Simulation summary

zinc aluminate spinel in Fd-3m was studied in HISS+SOC, where its calculated max. energy gap near EF equals 7.246 eV and its calculated energy separation between the highest filled and lowest empty states equals 7.246 eV.
Within DFT (LDA), a Fe dopant on a Mn site (Fe(Mn)) (12-fold site) in manganese germanide Mn2Ge in I4/mmm (dopant: Fe, 25%) is found to have a near-Fermi-level density of states (DOS, window half-width ≈ 0.4 eV) of 0.895 states/eV per atom, a spin polarization around the Fermi energy of 1.35 %, a total spin moment per cell of 8.548 μ_B and a largest atomic spin magnetic moment of 2.366 μ_B.
A Pt dopant on a Ti site (Pt(Ti)) in Ti-Sn compound Ti3Sn in Pm-3m (1-in-24 replacement) was studied in DFT-r2SCAN, where its substitution energy E_sub equals -0.7 eV.
W2S3Se in P2/m was studied in rev-vdW-DF2, where its calculated band gap Eg equals 0.9 eV.
The (11-20) facet of zirconium gallium carbide Zr2GaC in R-3m (9.9-Å-thick slab) was studied in DFT-r2SCAN, where its near-Fermi-level density of states (DOS, window half-width ≈ 0.2 eV) equals 0.588 states/eV per atom.
Na3CrSiCO7 in P21/m was studied in PET-OMat-S+D3(BJ) (machine-learned potential), where its volume per atom equals 12 Å3/atom.
The (0 0 1) facet of V-W compound V2W5 in C2/m (20.6-Å-thick slab) was studied in DFT-HSE06 (remark: doubtful: it includes the strain energy of another functional's geometry), where its surface energy γ equals 4.1 J/m².
Within r2SCAN+D3(BJ)+SOC, the (1 0 1) facet of Au-Ag compound AuAg5 in P4/mmm (11.2-Å-thick slab) (remark: doubtful: it includes the strain energy of another functional's geometry) is found to have a surface energy γ of 1.5 J/m².
the Sr-Ir-Zn compound Sr2IrZn in R3m was studied in MACE-MPA-0 (machine-learned potential) (remark: without LO-TO splitting), where its top zone-centre optical mode equals 204 cm^-1.
Within r2SCAN+D3(BJ), a neutral missing Al atom (v(Al)) (5-fold site) in alumina in P63/mmc (in the aluminum-rich limit, using a cell of 40 atoms) is found to have an E_form of 12.7 eV.
Within mBEEF, a neutral missing O atom (v(O)) (site 1 of 5) in CoBiAsO5 in P-1 (32-atom supercell, referenced to the pure elements) (remark: doubtful: it includes the strain energy of another functional's geometry) is found to have an E_form of 2.6 eV.
Within DFT-HSE06, a neutral In vacancy (site 2 of 4) in CaLa2In9 in P4/mmm (24-atom cell) is found to have a near-Fermi-level density of states (DOS, window half-width ≈ 0.4 eV) of 0.466 states/eV per atom.
A Zn dopant on a Ga site (Zn(Ga)) (site 1 of 2) in indium copper gallium oxide InCu3Ga4O8 in Pmm2 (1-in-8 replacement) was studied in PBEsol+D3(BJ) (remark: doubtful: it includes the strain energy of another functional's geometry), where its substitution energy E_sub equals 1.4 eV.
Within DFT-r2SCAN, a neutral Te vacancy (site 1 of 4) in BeZnTe2 in Cm (32-atom cell, from the pure elements) is found to have an E_form of 3.5 eV.
Within HISS+SOC, a sheet of PdTeO3 in P21/m (2 layers) is found to have an E_vac − E_VBM of 6.2 eV.
The (1 0 0) facet of Cr-Co compound CrCo5 in C2/m (7.3-Å-thick slab) was studied in DFT-PBEsol (remark: doubtful), where its near-Fermi-level density of states (DOS, window half-width ≈ 0.2 eV) equals 1.344 states/eV per atom, its spin polarization around the Fermi energy equals -46.79 % and its largest atomic spin magnetic moment equals 1.447 μ_B.
A neutral H interstitial in Ti6GaSn2 in P31m (27-atom cell) was studied in rev-vdW-DF2, where its near-Fermi-level density of states (DOS, window half-width ≈ 0.4 eV) equals 0.893 states/eV per atom.
A neutral missing Li atom (v(Li)) in lithium zinc germanate in Pmn21 (32-atom host supercell) was studied in DFT-r2SCAN, where its total spin moment per cell equals 1 μ_B and its largest atomic spin magnetic moment equals 0.218 μ_B.
A neutral Ba vacancy (11-fold site) in Ba2TiSe4 in P21/m (28-atom cell, from the pure elements) was studied in r2SCAN+D3(BJ)-ATM (remark: doubtful: it includes the strain energy of another functional's geometry), where its E_form equals 7.6 eV.
A (010) slab of magnesium cadmium mercury sulfide MgCdHgS3 (~8 Å thick ({100} of the parent tetragonal lattice), outermost S replaced by Se) was studied in DFT-HSE06, where its calculated min. direct gap equals 2.134 eV.
Within DFT-PBEsol, the (010) surface of Au6AgIn3 in P21/m (4.6 Å film) is found to have an electron work function of 4.5 eV.
Within DFT-HSE06, a neutral Cu interstitial (Cu(i)) in CsMnO6At in P312 (27-atom host supercell) is found to have a calculated max. energy gap near EF of 1.282 eV, a calculated energy separation between the highest filled and lowest empty states of 0.000 eV, a total spin moment per cell of 8 μ_B and a largest atomic spin magnetic moment of 2.885 μ_B.
the La-Pt-Pd compound LaPtPd4 in Cmmm was studied in DFT-PBEsol, where its Debye temperature from elastic constants equals 293.1 K.
Within DFT-r2SCAN, a neutral missing Pt atom (v(Pt)) in Ca-Pt-Pd-Al compound Ca2PtPd3Al4 in P-4m2 (40-atom supercell, referenced to the pure elements) is found to have an E_form of 2.3 eV.